DFT results

Calculations on a N-for-O substitution (site 1 of 8) in HfZrTi$_{2}$O$_{8}$ (Pm, no. 6) (6.25% N) with DFT (LDA) yield an a of 6.178 Å, a b-axis length of 3.850 Å, a cell parameter along the c axis of 9.154 Å, an average nearest-neighbor distance at the 3-coordinate dopant site of 2.049 Å and a relative variation of the volume per atom of 1.113 %.
With MACE-MPA-0 (machine-learned potential), we obtain for Al$_{4}$SiO$_{8}$ (C2/m, no. 12) a cell volume per atom of 9.8 Å3/atom.
With optB86b-vdW, we obtain for a sheet of HfSTe (P63mc) (4 layers) a workfunction of 5.44 eV.
With DFT (PBEsol), we obtain for a CoNbO$_{4}$(100) slab (C2/m, no. 12) (17.3 Å film) (remark: doubtful: the cells may differ in a second way, such as a distortion that only some of them made, so their differences needn't come from the stated change) an E$_{vac}$ − E$_{VBM}$ of 7.88 eV.